First-principles data

## H4IN phase III, two-dimensional (2D) nanosheet, 2 ML
r2SCAN+SOC results
electron affinity χ: 2.36 eV

## HgSnTe4Tl2(100) surface in I-42m, no. 121, film 8.4 angstroms in thickness
HISS+SOC results
electron affinity χ: 4.40 eV

## Al2AsGaP2(010) surface in Imm2, no. 44, film 3.9 angstroms in thickness
HSE06@PBE results
electron affinity χ: 3.34 eV

## GeI3In(110) surface in Cmcm, no. 63, film 12.4 angstroms in thickness
LDA results
remark: doubtful: the cells may differ in a second way, such as a distortion that only some of them made, so their differences needn't come from the stated change
electron affinity χ: 4.11 eV

## Y2NiZnO6 in R-3, (11-20) surface, 10.9 Å film
HISS results
electron affinity χ: 5.26 eV

## Cl2H2MnO(100) surface in Pnma, no. 62, film 13.3 angstroms in thickness
HSE12 results
electron affinity χ: 2.03 eV

## Al2MoO6(100) surface in P4_2/mnm, no. 136, film 6.7 angstroms in thickness
HSE06 results
electron affinity χ: 6.25 eV

## Cd3ZnS3Te in R3m, (11-20) surface, 4.1 Å film
PBEsol+D3(BJ) results
electron affinity χ: 4.62 eV

## Cu2InAlTe4 in I-42m, (100) surface, 9.1 Å film
optPBE-vdW results
electron affinity χ: 4.08 eV

## SrWO4 in P2/c, (010) surface, 5.8 Å film
PBEsol results
electron affinity χ: 2.32 eV

## ordered Hg0.5Zn0.5Se0.5Te0.5(11-20) surface in P3m1, no. 156, film 6.4 angstroms in thickness
r2SCAN results
electron affinity χ: 3.96 eV

## GaSBr in Pmn21, sheet, 3 layers
HISS+SOC results
electron affinity χ: 3.84 eV

## ordered MgPbSe1.5Te0.5(010) surface in P1, no. 1, film 10.4 angstroms in thickness
r2SCAN results
remark: doubtful: the cell's symmetry or starting geometry may have kept it from a lower structure
electron affinity χ: 3.63 eV

## ordered Cd0.2Zn0.8Se0.8Te0.2(11-20) surface in R3m, no. 160, film 4.1 angstroms in thickness
PBEsol results
electron affinity χ: 3.41 eV

## ordered Mg0.25Cd0.75S0.25Te0.75(11-20) surface in P3m1, no. 156, film 6.7 angstroms in thickness
PBEsol results
electron affinity χ: 3.55 eV

## monoclinic EuI2(010) surface, film 8.1 angstroms in thickness
HISS results
electron affinity χ: 1.64 eV

## HNiOCl in R3m, (010) surface, 4.9 Å film
r2SCAN results
electron affinity χ: 5.11 eV

## Y2LuScO6 in P-6m2, (11-20) surface, 7.2 Å film
SCAN+rVV10 results
electron affinity χ: 1.69 eV

## InCrO3 in Pnma, (100) surface, 10.7 Å film
r2SCAN results
remark: not the ground state
electron affinity χ: 4.45 eV

## FNSr2(001) surface in Fd-3m, no. 227, film 5.3 angstroms in thickness
HSE06 results
electron affinity χ: 1.39 eV

## O2Ti(001) surface in Pnma, no. 62, film 4.5 angstroms in thickness
PBEsol results
electron affinity χ: 4.19 eV
experimental value: O2Ti (rutile, P42/mnm): electron affinity = 4 eV (single crystal, derived from Au barrier height, assuming effective mass 9 m0, Au Schottky barrier)

## GaIn5Se5Te in Cm, no. 8, two-dimensional (2D) nanosheet, 2 ML
r2SCAN+D3(BJ) results
remark: doubtful
electron affinity χ: 4.31 eV

## GeO, two-dimensional (2D) nanosheet
r2SCAN results
electron affinity χ: 2.86 eV

## YS2 in C2/m, (010) surface, 8.5 Å film
PBEsol results
electron affinity χ: 3.28 eV